Simulation summary

Formula  Space group  Case  Theory  Remark  Result
ZrVSiGe  Pmm2  +1.2% biaxial strain in the (001) plane  rSCAN  -  DOS near E$_F$ (about ±0.2 eV) 0.778 states/eV per atom
SnGe$_3$Si$_2$Sb$_8$  Pm, No. 6  -  PBEsol  -  crystal density 5.545 g/cm3; mean distance to the closest neighbouring atom 2.648 Å; unit cell dimension a 10.67 Å; b 3.977 Å; cell length c 10.90 Å; conventional-cell β 117.7 deg
In2GaP2Sb  P3m1  -  PBE  doubtful: it includes the strain energy of another functional's geometry  formation energy from the elements -0.13 eV/atom
WGeSi  Cmcm, No. 63  -  r²SCAN  doubtful  DOS near E$_F$ (about ±0.2 eV) 0.110 states/eV per atom